open-framework silicon (Si24), under +2.25% shear between [010] and [001] by r²SCAN -> energy difference ΔE with respect to the unstrained lattice 1.259 meV/atom, shear stress 0.827 GPa
tetragonal ordered Mg0.6Zn0.4Te in I-4m2 by HSE -> density 4.392 g cm⁻³, mean distance to the closest neighbouring atom 2.725 Å, lattice parameter a 4.466 Å, c-axis lattice parameter 31.91 Å, mean distance between the magnesium site and the 4 closest atoms 2.785 Å
orthorhombic GeTiV in Ima2 by GGA-PBEsol -> lowest zone-centre optic mode frequency (negative when imaginary) 126.6 cm-1, EPC constant λ 0.340, 300 K electron mean free path 3.537 nm
orthorhombic MgPd5 in Cmmm by EAM (force field) -> lowest zone-centre optic mode frequency (negative when imaginary) 103.3 cm-1
tetragonal InSr2 in I4/mmm by GGA-PBEsol -> product of resistivity and electron mean free path, averaged over directions 18.45 10⁻¹⁶ Ω m², bulk resistivity × MFP, basal plane 19.46 10⁻¹⁶ Ω m², ρλ figure of merit for c-axis transport 16.72 10⁻¹⁶ Ω m², Poisson's ratio (Voigt–Reuss–Hill average) 0.241, longitudinal acoustic velocity (polycrystalline average) 3.013 km/s, aggregate shear-wave velocity VS 1.760 km/s
orthorhombic IrSiZr in Pnma by PET-OMAD-S (machine-learned potential) -> ΔHf -1.17 eV atom⁻¹
tetragonal CuGe2LaNi in I-4m2, constrained to the LaCuAuGe2 lattice by GGA-PBEsol -> ρλ figure of merit for c-axis transport 10.53 10⁻¹⁶ Ω m²
rhombohedral CoO2Pt in R-3m, +2.4% isotropic strain within the (0001) plane by SCAN -> volume per atom 10.5 Å³/atom
tetragonal RhW in P4/nmm by DFT-LDA -> ΔHf -0.06 eV atom⁻¹
orthorhombic C2Nb2V in Immm by HSEsol+SOC -> volume per atom 11.7 Å³/atom
tetragonal Nb2TaW3 in P4/mmm by GGA-PBEsol -> volume per atom 16.5 Å³/atom
monoclinic AlGa2K3O6 in C2/m by r²SCAN -> ε(0) 10.6